Simulation summary

With DFT (r2SCAN), we obtain for Si on Hf's site next to interstitial F in monoclinic HfO2 (P21/c) (charge -1, atom: O with 1 Si at 1.60 Å and 2 Hf at 2.11 to 2.21 Å, 1.6 Å from the defect) a Bader charge of O (ground state) of -1.50 e and a change in the Bader charge of O (from the perfect crystal) of -0.21 e.
With DD-RSH-CAM, we obtain for Ir substituting for Ga in ZB gallium arsenide an emission width at 300 K (hole capture at charge -1) of 0.23 eV.
Calculations on the gas-phase electron-impact dissociative ionization BBr₃ + e⁻ → Br⁺ + BBr₂ + 2e⁻ with B2GP-PLYP-D3(BJ)//ωB97X-D3(BJ) (remark: not checked against measurements) yield a thermochemical threshold energy at 0 K of 15.86 eV.
With r²SCAN+rVV10, we obtain for ytterbium-doped zinc blende GaN, 8.33 at.% on the cation sublattice (fully relaxed, single Ga₄₄Yb₄N₄₈ SQS) a volume per cation site of 23.44 Å³.
Calculations on a Zn atom (bonded to 4 O at 1.92 to 2.09 Å) in amorphous In-Ga-Zn-O (In:Ga:Zn = 1:3:6) (defect-free, melt-quenched sample 3) with r²SCAN with semicore states (remark: such values missed their lab check; a learned potential made the glass) yield a quadrupole coupling C_Q of ⁶⁷Zn of -24.3 MHz.
Calculations on a C atom (in C3H10N, which has no bond to the surface; bonded to 3 H and N) of reacted HNEtMe (turned into C3H10N (with H from the slab, with no bond to the surface)) on α-quartz SiO₂(0001) surface at a geminal hydroxyl coverage of 9.7 nm⁻² (areal coverage of 0.70 per square nanometer) with r²SCAN ΔSCF on r²SCAN+rVV10 geometries (remark: not checked against measurements; other products may be lower) yield a core-level C 1s binding-energy shift (relative to C bonded to 3 H and N in gaseous HNEtMe) of 1.06 eV, an initial-state part of the C 1s shift (relative to C bonded to 3 H and N in gaseous HNEtMe) of 1.82 eV and a final-state (screening) part of the C 1s shift (relative to C bonded to 3 H and N in gaseous HNEtMe) of -0.76 eV.
Calculations on the reaction Sc(acac)* + F* + Sn(acac)2(g) → Sc(acac)2* + SnF(acac)(g) at a top Sc atom (originally bonded to 5 F) on fivefold site on the (100) surface of ScF₃ (1.62 nm² supercell) with HSE06-D3(BJ)//r²SCAN+rVV10 (remark: not checked against measurements; a state may be metastable; crowded by its periodic images) yield a reaction energy of the ligand's uptake of 0.31 eV.
With DFT (PBEsol), we obtain for Au_6 cluster adsorbed on Ti(0001) (most stable horizontal arrangement) (remark: the program warned about an electronic state; the slab's magnetism may be an artefact) a shortest Au-Au distance within the cluster of 2.90 Å, a shortest distance to a surface Ti atom of 2.58 Å, a net Hirshfeld spin moment on the cluster of 0.0 μB and an adhesion energy against the free cluster frozen in this shape (positive if bound) of 20.43 eV.
With DFT (PBEsol), we obtain for an O vacancy in a stack of monoclinic HfO2(010) between W(110) electrodes (1.7 Å from the electrode's outer plane at interface 1, at a site bonded to 1 Hf + 2 W, 9.4×10¹³ per cm²) (remark: one site in one model) a number of Bader electrons that the electrode gains from the defect of 0.94.
Calculations on a shorted capacitor of tetragonal (P4mm) PbTiO3 (001) between Ir(001) electrodes (17 cation planes thick, ending in PbO, fcc Ir strained to fit the film, abrupt single-domain model) with RPBE on r²SCAN+rVV10 geometries (remark: the same calculation in HSE06 missed its lab check) yield an electron barrier (interface that the polarization points away from) of 0.68 eV, an electron barrier (interface that the polarization points toward) of 0.85 eV, a hole barrier (interface that the polarization points away from) of 1.11 eV and a hole barrier (interface that the polarization points toward) of 0.95 eV.
Calculations on the reaction MoOF4 → MoOF3* + F* (opening one of the surface's Si-N bonds) on a-Si₃N₄ with an areal density of 4.3 per nm² for NH₂ and 4.3 per nm² for NH (surface cell area 1.16 nm²) with r²SCAN+rVV10 (remark: its edge-sharing tetrahedra may be unusually reactive; one patch of a glass that a learned potential made; the slab has a lower form) yield a length of the new Mo-N bond in the product of 1.90 Å and a length of the new F-Si bond in the product of 1.63 Å.
With DFT (PBEsol), we obtain for P at the Σ5 symmetric tilt grain boundary on the (210) plane with [001] tilt axis in fcc Rh (solute coverage of one atom per 0.81 nm²) (remark: the same calculation in r2SCAN missed its lab check) a segregation energy from a substitutional site in bulk Rh (negative if bound) (most stable site) of -1.90 eV.
With DFT (PBEsol), we obtain for BaIrIn₄ (Pmma) (structure optimized with r2SCAN, axes chosen so that a > c > b) a mean Fermi velocity of 6.10 ×10⁵ m/s.
With r²SCAN-D4/SMD//B3LYP-D4, we obtain for the cleavage of the Ge–Ge bond in the Ge cluster model GeH(GeH₃)₂-GeH₃ by aqueous OH⁻ (3 additional explicit water molecules, 1 M etchant, direct pathway without adduct formation) (remark: this method missed its lab check) a Gibbs energy of the reactant complex relative to the separated reactants (25 °C) of 29.0 kJ/mol, a Gibbs energy of the intermediate relative to the separated reactants (with the bond broken and a new group on the center, 25 °C) of 89.3 kJ/mol, a Gibbs energy of the second transition state relative to the separated reactants (H transfer, 25 °C) of 99.8 kJ/mol and a Gibbs energy of the product complex relative to the separated reactants (25 °C) of 40.5 kJ/mol.
Calculations on the sodium–rhenium neutral-atom pair in isolation (lowest electronic state obtained, classical binary collision, repulsive part of the potential only, energy in the centre-of-mass frame) with scalar-relativistic MP2 (remark: not checked against measurements; less sure, as one determinant describes the pair poorly) yield a momentum-transfer cross section (at 100 eV) of 3.62 Å², a momentum-transfer cross section (at 300 eV) of 2.13 Å², a momentum-transfer cross section (at 1000 eV) of 1.10 Å² and a momentum-transfer cross section (at 3000 eV) of 0.552 Å².
With RPBE//rev-vdW-DF2, we obtain for Rh₇B₃ (P6₃mc) (remark: not checked against measurements) an energy of formation of -0.26 eV/atom.
With rev-vdW-DF2 with HSE06 band edges, we obtain for Au substituting for Si in zircon-type ZrSiO₄ (μ_i = μ_i(pure element) for every species) (remark: not converged with the cell's size; not checked against measurements) a formation energy with Fermi level in mid gap of 11.24 eV and a most stable charge with Fermi level in mid gap of -1 e.
With one-shot HSE06 on r²SCAN+rVV10 orbitals and geometries, we obtain for a free-standing (110) film of 3 cation layers cut from zinc blende (F-43m) ZnO (indices in the a, b, c = 4.5, 4.5, 4.5 Å setting, adsorbate-free) (remark: not checked against measurements; the k-mesh can miss a band edge) an electron affinity (from the bulk band edge, mean of both faces) of 4.57 eV.
Calculations on phosphorus atoms randomly occupying molybdenum lattice sites in molybdenum (Im-3m) (N_defects/N_sites = 3.0/100) with DFT (PBEsol) yield a shortest distance from P to the nearest P of 3.12 Å, a shortest distance from P to the nearest Mo of 2.50 Å and a shortest distance from Mo to the nearest Mo of 2.66 Å.
Calculations on an F atom (bonded to C; one of 6 alike) of intact adsorbed hexafluoroacetylacetone (enol) on uncovered (100) face of Si₀.₅Ge₀.₅, reconstructed into asymmetric dimers with primitive (2×2) periodicity (areal coverage of 0.82 per square nanometer) with r²SCAN+rVV10 (remark: one random arrangement of the alloy) yield a bond length F-C of 1.34 Å and a height above the adsorbate-free surface's top heavy atom of 3.8 Å.
With HSE06 ΔSCF on r²SCAN+rVV10 geometries, we obtain for a surface Ga atom (bonded to 3 N, and to C of the adsorbate; 0.2 Å above the adsorbate-free surface's top heavy atom) beside reacted SiMe3Cl (split into C2H6ClSi (on Ga and N) and CH3 (on Ga)) on clean GaN(10-10) (areal coverage of 1.01 per square nanometer) (remark: its lab check passed, but had no case like this; other products may be lower) a core-level Ga 2p3/2 binding-energy shift (relative to the substrate's own line) of 0.41 eV.
Calculations on the transition state of the gas-phase reaction MoO2Br2 + Si(OOH)(OSiH3)3 → MoO(OOSi(OSiH3)3)(OH)Br2 (singlet path; second reactant: a molecular model of a hydroperoxide; surface modeled: silica) with ωB97X-D3(BJ) (remark: another of the model's groups binds in the highest saddle, which may lie too low) yield a magnitude of the imaginary frequency of 1272 cm-1, a Mo-O distance (additional bond between the two reactants) of 2.32 Å, a Mo-O Mayer bond order (additional bond between the two reactants) of 0.20 and a total Hirshfeld charge on the first reactant's atoms of 0.06 e.
With r²SCAN+rVV10, we obtain for ZrCp(NMe2)3 adsorbed on TiN(111), with a full layer of NH in the places of the next N (0.68 intact molecules per nm²) (remark: an idealized termination) a deformation energy of the surface of 0.04 eV, a deformation energy of the adsorbate of 0.09 eV, an interaction energy of the deformed adsorbate and surface of -1.01 eV and a nonlocal dispersion term of the adsorption energy of -0.74 eV.
Calculations on niobium disilicide (P6₂22) with DFT (r2SCAN) yield a bulk density of states at the Fermi level of 0.327 states/(eV atom).
Calculations on the reaction Mo((CH3)3CN)2(N(CH3)2)(NH)* → Mo((CH3)3CN)2(HN(CH3)2)N* on Mo/N-terminated β-Mo2N(001) with r²SCAN+rVV10//rev-vdW-DF2 (remark: this method puts whole depositions too far uphill; the program warned about an electronic state) yield a reaction energy (each species adsorbed separately) of 1.43 eV.
Calculations on conversion of adsorbed cyclo[C(CC)CCHCHCH] to adsorbed CCHCHCHCCC on NiAl(110) terminated by both Al and Ni with harmonic transition-state theory on optB88-vdW//rev-vdW-DF2 (remark: the same calculation in rev-vdW-DF2 missed its lab check on barriers) yield a log10 of the forward rate constant in s⁻¹ (200 °C) of -2.3, a log10 of the forward rate constant in s⁻¹ (300 °C) of 0.5, a log10 of the forward rate constant in s⁻¹ (400 °C) of 2.5 and a log10 of the backward rate constant in s⁻¹ (300 °C) of 5.6.
With DFT (PBEsol), we obtain for GaN with 50% cation-site Sc doping in the layered-hexagonal (h-BN-type) phase, layers held planar (ε_xx = ε_yy = 0% referred to the wurtzite phase's (0001) plane, one SQS realization, Ga₂₄Sc₂₄N₄₈) (remark: not checked against measurements) an energy relative to the wurtzite film of 157.8 meV per formula unit.
Calculations on the Σ41 (443)[1-10] symmetric tilt grain boundary in diamond-cubic Si with DFT (r2SCAN) yield a radius of the largest interstitial hole, to the nearest nucleus of 2.73 Å.
Calculations on an In atom (neighbours O at 2.12, 2.13, 2.14, 2.17 and 2.20 Å; nearest metal Zn at 3.12 Å; 5.33 Å from the defect) at an O vacancy (charge +1; the missing O was bonded to 1 Ga and 2 Zn; nearest metals Ga at 1.9 Å, Zn at 2.3 Å, Zn at 2.3 Å, Zn at 3.1 Å and In at 3.7 Å) in a-InGaZnO₄ at a low density of 5.24 g/cm³ with HSE06 on r²SCAN geometries (remark: a learned potential made the glass; this form is never the stable one in HSE06) yield a net s spin on the atom (in its PAW sphere) of 0.005 electrons, a net p spin on the atom (in its PAW sphere) of 0.001 electrons and a net d spin on the atom (in its PAW sphere) of 0.001 electrons.
With PBEsol ΔSCF on HSE06 geometries, we obtain for an O atom (bonded to 2 Ga at 1.87 to 1.89 Å, 1 Zn at 2.13 Å and 1 In at 2.48 Å; 2.8 Å from the defect's centre; 5.0 Å into the amorphous InGa3Zn2O8 from the interface) at an O vacancy (charge +2; 2.5 Å into the amorphous InGa3Zn2O8 from the interface) in a stack of amorphous HfO2 on amorphous InGa3Zn2O8 (remark: atoms' shifts narrowly missed their lab check; one small model of the interface; includes a wider rearrangement of the stack) a core-level O 1s binding-energy shift (relative to the mean line inside the amorphous InGa3Zn2O8 without the defect) of 0.93 eV, an initial-state part of the O 1s shift (relative to the mean line inside the amorphous InGa3Zn2O8 without the defect) of 1.05 eV and a final-state (screening) part of the O 1s shift (relative to the mean line inside the amorphous InGa3Zn2O8 without the defect) of -0.12 eV.
Calculations on gaseous NiHF (name: fluorohydridonickel) with PBE0-D3(BJ)//ωB97X-D3(BJ) (remark: not checked against measurements) yield an adiabatic ionization energy (the cation is rearranged) of 8.08 eV, a vertical electron affinity of 1.80 eV, an adiabatic electron affinity of 1.94 eV and an anion vertical detachment energy of 2.04 eV.
Calculations on wurtzite Al0.83Sc0.17N with In on 8.33% of the cation sites (stress-free, one quasi-random Al36Sc8In4N48 cell) with r²SCAN+rVV10 yield a mean Bader charge of Al of 2.49 e, a mean Bader charge of In of 1.54 e, a mean Bader charge of Sc of 1.89 e and a mean Bader charge of N of -2.31 e.